DFT results

## Fe2VAl intermetallic (space group R3m, no. 160)
r2SCAN results
D_calc: 6.95 g/cm³
energy relative to the most stable decomposition products: 18 meV/atom
cohesive energy E_c: 4.64 eV atom⁻¹

## BaLaO32Rb31Ti7 (space group P1, no. 1)
r²SCANh results
E_f: -2.21 eV atom⁻¹

## PtZn intermetallic (space group I41/amd, no. 141)
r2SCAN results
D_calc: 14.98 g/cm³
cohesive energy E_c: 4.03 eV atom⁻¹
DOS at E_F: 0.341 per eV per atom

## Ba4Ta6O19 (space group I23), face: (1 0 0)
r2SCAN results
γ_(100) for the most stable termination: 0.75 J/m²